Calculated properties

an isolated neutral La–Ta atom pair (energy: CM frame, scattering: classical, potential: repulsive part, state: lowest found) was studied in scalar-relativistic ωB97M-V (remark: not checked against measurements), where its momentum-transport cross section for collisions at 100 eV equals 5.59 Å², its momentum-transport cross section for collisions at 300 eV equals 3.69 Å², its momentum-transport cross section for collisions at 1000 eV equals 2.15 Å² and its momentum-transport cross section for collisions at 3000 eV equals 1.21 Å².

Within ωB97M-V//ωB97X-D3(BJ), the gas-phase ion-pair formation e⁻ + GaMe2(OiPr) → GaMe(OiPr)⁺ + CH3⁻ + e⁻ (remark: not checked against measurements) is found to have a thermodynamic threshold energy at 0 K of 9.47 eV.

gaseous Cu(O2CH)2 (name: bis(formato)copper) was studied in B2GP-PLYP-D3(BJ)//ωB97X-D3(BJ) (remark: not checked against measurements; the double hybrid and the other functionals disagree), where its E(neutral) − E(anion) with both at the neutral equilibrium geometry equals 2.05 eV, its adiabatic electron affinity EA_ad (anion undergoes rearrangement) equals 3.54 eV and its VDE of the rearranged anion equals 4.91 eV.

Within ωB97M-V/C-PCM//B3LYP-D4 with no outer waters, the aqueous half-reaction [Co(OH)3(H2O)3] + H⁺ + e⁻ ⇌ [Co(OH)2(H2O)4] (remark: the same calculation in ωB97M-V/SMD missed its lab check) is found to have a standard redox potential (vs. SHE) of 1.51 V.

Within r²SCAN, wurtzite Al0.75Sc0.25N with Zn on 12.5% of the cation sites and compensating vacancies on 4.17% of the N sites (stress-free, one quasi-random Al30Sc12Zn6N46 cell, uniform polarization reversal through the layered hexagonal structure) is found to have a ½ΔP on switching, c-axis component of 102.3 μC/cm2.

Within PBE0-D3(BJ) on r2SCAN+rVV10 geometries, one He atom in C96H54 model of a-C:H at 36 at% H (deepest energy well in a single cell, centered 2.48 Å from the closest atom of the undisturbed matrix, with a closest contact of 2.50 Å between He and H) (remark: not checked against measurements; the glass is a bond-switching model) is found to have a binding energy of the dissolved species in the host (free gas as zero, negative if bound) of -0.02 eV.

SnCl2(AsH3) → SnCl2 + AsH3 (gas phase) was studied in B2GP-PLYP-D3(BJ)//ωB97X-D3(BJ) (remark: not checked against measurements), where its bond dissociation energy (BDE) at 0 K equals 0.42 eV.

the gas-phase reaction Ca(Me-amd)2 + H2O → Ca(OH)(Me-amd) + HMe-amd (Me-amd: N,N'-dimethylacetamidinato) was studied in transition-state theory on PBE0-D3(BJ) (remark: not checked against measurements; the saddle lies below the separated products; the reactants first form a complex; the barrier from the reactants' complex may be much higher), where its log10 k_eff (s⁻¹) per molecule at 100 Pa co-reactant pressure and 200 °C equals 4.8, its log10 k_eff (s⁻¹) per molecule at 100 Pa co-reactant pressure and 300 °C equals 5.5 and its log10 k_eff (s⁻¹) per molecule at 100 Pa co-reactant pressure and 400 °C equals 6.0.